{"formula": "gaseous In(OCH3)3", "xc": "r²SCAN+rVV10", "E(dimer) − 2E(monomer), per dimer [eV]": -2.41}
{"formula": "gaseous GaFBr2", "xc": "r²SCAN+rVV10", "E(dimer) − 2E(monomer), per dimer [eV]": -1.71}
{"formula": "gaseous AlH2F", "xc": "ωB97M-V//r²SCAN+rVV10", "remark": "only r2SCAN+rVV10 has a lab check's verdict", "E(dimer) − 2E(monomer), per dimer [eV]": -1.95}